Simulation summary

cubic Cs2GeBr6 (space group Fm-3m) by r²SCAN+rVV10 → density 4.53 g/cm³, energy above competing phases -20 meV/atom, cohesive energy 2.92 eV/atom
monoclinic LiSH (space group Cc) by r²SCAN → density 1.41 g/cm³, energy above competing phases -30 meV/atom, cohesive energy 3.16 eV/atom [experiment: LiSH (P42/mmc): density = 1.38 g/cm³]
rhombohedral Mg2Ti3CN4 (space group R-3m) by r²SCAN → density 4.38 g/cm³, energy above competing phases 21 meV/atom, cohesive energy 5.86 eV/atom, states at Fermi level 0.06 per eV per atom
hexagonal BaHgSn (space group P63mc) by r²SCAN+rVV10 → density 7.58 g/cm³, energy above competing phases -26 meV/atom, cohesive energy 2.86 eV/atom, states at Fermi level 0.08 per eV per atom
cubic RbBaP (space group F-43m) by r²SCAN+rVV10 → density 3.64 g/cm³, energy above competing phases 97 meV/atom, cohesive energy 3.00 eV/atom
trigonal LuAlWO6 (space group P312) by r²SCAN+rVV10 → density 7.86 g/cm³, cohesive energy 6.86 eV/atom
rhombohedral RbPd2Se3 (space group R-3m) by r²SCAN+rVV10 → density 5.72 g/cm³, energy above competing phases 0 meV/atom, cohesive energy 3.66 eV/atom
cubic Cs2NiF6 (space group Fm-3m) by r²SCAN+rVV10 → density 4.31 g/cm³, energy above competing phases -108 meV/atom, cohesive energy 3.85 eV/atom
Au2InAl2 (space group I4/mmm) by r²SCAN → density 9.60 g/cm³, energy above competing phases 143 meV/atom, cohesive energy 3.54 eV/atom, states at Fermi level 0.40 per eV per atom
cubic LiMgRhZn (space group F-43m) by PBEsol → density 5.84 g/cm³, states at Fermi level 0.32 per eV per atom
orthorhombic Na3SrAu (space group Cmcm) by r²SCAN+rVV10 → density 3.40 g/cm³, energy above competing phases 29 meV/atom, cohesive energy 2.12 eV/atom, states at Fermi level 0.46 per eV per atom
tetragonal Mo2MnRh3 (space group P4/mmm) by r²SCAN → density 10.75 g/cm³, energy above competing phases 7 meV/atom, cohesive energy 5.40 eV/atom, states at Fermi level 0.62 per eV per atom
barringerite (Fe2P) by PBE → density 7.11 g/cm³, energy above competing phases 10 meV/atom, cohesive energy 4.90 eV/atom, states at Fermi level 0.95 per eV per atom [experiment: density = 6.8 g/cm³ (300 K)]
rhombohedral TiNb3O6 (space group R-3) by r²SCAN+U → density 5.36 g/cm³, energy above competing phases -44 meV/atom
Ba6Hf5TiO18 (space group P-3m1) by r²SCAN → density 7.97 g/cm³, cohesive energy 6.94 eV/atom
NaAg5As (space group P4/nmm) by r²SCAN+rVV10 → density 8.04 g/cm³, energy above competing phases 51 meV/atom, cohesive energy 2.96 eV/atom, states at Fermi level 0.33 per eV per atom
tetragonal RbAgClF2 (space group I4/mcm) by r²SCAN+rVV10 → density 4.50 g/cm³, energy above competing phases 57 meV/atom, cohesive energy 3.21 eV/atom, states at Fermi level 0.19 per eV per atom
orthorhombic SiN (space group Pbca) by r²SCAN → density 2.96 g/cm³, energy above competing phases 155 meV/atom, cohesive energy 5.70 eV/atom [experiment: SiN (phase not stated): density = 3.17 g/cm³ (silicocyanogen, (Si2N2)x)]
monoclinic BaLa2Te4 (space group P2/m) by r²SCAN+rVV10 → density 5.14 g/cm³, energy above competing phases 89 meV/atom, cohesive energy 4.83 eV/atom
tetragonal Sr2AlSbO6 (space group I4/m) by r²SCAN → density 5.94 g/cm³, energy above competing phases -28 meV/atom, cohesive energy 5.46 eV/atom
Ti2CdC MAX phase by r²SCAN → density 6.13 g/cm³, energy above competing phases 14 meV/atom, cohesive energy 5.14 eV/atom, states at Fermi level 0.46 per eV per atom
orthorhombic Li5Pb6 (space group Immm) by r²SCAN+rVV10 → density 8.42 g/cm³, energy above competing phases 22 meV/atom, cohesive energy 2.69 eV/atom, states at Fermi level 0.35 per eV per atom
rhombohedral LiBi2SbO6 (space group R3) by PBEsol → density 8.11 g/cm³
Pb2(CO3)I2 (space group P21/c) by r²SCAN+rVV10 → density 6.87 g/cm³, energy above competing phases 5 meV/atom, cohesive energy 4.40 eV/atom